Simulation summary

crystal	symmetry	method	result
Y3MgIr2PtZn2	Amm2, #38	r2SCAN	mean Bader basin volume (Y) 15.0 Å³; mean Bader basin volume (Mg) 6.5 Å³; mean Bader basin volume (Ir) 31.2 Å³; mean Bader basin volume (Pt) 29.9 Å³; mean Bader basin volume (Zn) 16.1 Å³
NH4(HF)4F	I41/a, #88	r²SCAN+rVV10	distance to the next valence band 0.00 eV
Ti2I5Br	Amm2, #38	r²SCAN+U+rVV10	Curie Weiss temperature -234 K
indium vanadium oxide InVO2	C2/m, #12	r²SCAN+U	formation energy -1.93 eV per atom